rev-vdW-DF2 gives CH3I on the Sc/Si-terminated ScSi(010) surface (c < a < b setting) a change in zero-point vibrational energy (ZPVE) upon adsorption of -0.01 eV, a q_ads (Bader) of -0.27 e, a work function change upon adsorption at one adsorbate per 1.16 nm² of -0.16 eV and a largest harmonic frequency of the adsorbed species of 3105 cm^-1.
r²SCAN+rVV10 predicts that polar Pca2₁ Hf0.5Zr0.5O2 containing Ba on 3.12% of cation sites together with compensating O-site vacancies on 1.56% of O sites ((111) film at -1% biaxial strain, one quasi-random Zr16Hf15BaO63 cell) has an average QTAIM atomic charge of Ba of 1.52 e.
HSE06 hybrid DFT predicts that substitutional tin on the hafnium site next to a copper interstitial in m-HfO2 (charge +2, spin 1/2, about C1 symmetry, nucleus: Sn with 7 O at 2.03 to 2.37 Å and 1 Cu at 2.53 Å, part of the defect, 2.53 Å from the atom with the most spin) (remark: the isotropic part lacks core polarization) has a principal ¹¹⁹Sn hyperfine coupling constant of smallest magnitude of 26.4 MHz, an intermediate-magnitude principal value of the ¹¹⁹Sn hyperfine tensor of 28.8 MHz and a principal ¹¹⁹Sn hyperfine coupling constant of largest magnitude of 31.2 MHz.
HSE06 (relaxed in HSE06) predicts that oxygen interstitial defect in a-Ga-Zn-O, Ga/Zn = 5/1 (remark: a learned potential made the glass; not checked against measurements; a lower hop is often missed) has a standard deviation over sites of the lowest single-hop barrier (charge -2, the spare oxide ion moves on) of 0.29 eV.
ωB97M-V/SMD//B3LYP-D4 gives the aqueous oxidation of the Si-Si bond of Si(OSiH3)(SiH3)(OH)-SiH3 (a cluster model of silicon with oxygen) by peracetic acid (3 further explicit waters, etchant at 1 mol/L, multistep oxidation) (remark: this method missed its lab check) an electronic energy ΔE of the addition intermediate referenced to the free reactants of -8.9 kJ/mol and an electronic energy of the second transition state relative to the separated reactants (Si-O forms, Si-Si breaks and O-O breaks) of 13.4 kJ/mol.
r²SCAN molecular dynamics gives a lattice Ga atom given an initial recoil energy in GaN (P6_3mc) (wurtzite structure, bonded to 4 N, 192-atom cell at 0 K, kicked along [-0.7 1 -0.3 0.12], 50° from pointing at a bonded neighbour, on a line that passes 0.8 Å from the Ga atom 3.1 Å ahead, one trajectory after a recoil of 35.7 eV) a displacement of the primary knock-on atom from its lattice site at 5.66 fs of 0.56 Å, a displacement of the primary knock-on atom from its lattice site at 7.95 fs of 0.77 Å, a displacement of the primary knock-on atom from its lattice site at 11.46 fs of 1.09 Å, a displacement of the primary knock-on atom from its lattice site at 17.65 fs of 1.62 Å, a displacement of the primary knock-on atom from its lattice site at 26.18 fs of 2.17 Å and a displacement of the primary knock-on atom from its lattice site at 38.89 fs of 2.71 Å.
r2SCAN meta-GGA gives an O atom (bonded to 1 In and 3 Zn; 3.03 Å from the defect) at interstitial H (charge -1; as H on metal; nearest metals Zn at 1.6 Å, Zn at 2.4 Å, Zn at 2.4 Å, Zn at 2.7 Å and Zn at 3.2 Å) in In-Zn-O in the amorphous phase (In:Zn at. ratio 1:3) (remark: such values missed their lab check; a learned potential made the glass; usually not the lowest form at this charge; includes a lasting rearrangement of the glass) a ¹⁷O quadrupole coupling C_Q (eQV_zz/h) of 1.47 MHz and an electric-field-gradient (EFG) asymmetry η of 0.54.
DFT (PBEsol) predicts that the band of the antisymmetric C-H stretch of CH3 bonded to C (6 modes per cell) at the reacting site after the step SiH3(NiPr2) → SiH3* + NiPr2* on bare Ru(0001) surface (1.0 nm² cell) (remark: not checked against measurements; the product may have lower forms) has an IR intensity per cell with the field normal to the surface of 6.3 km/mol.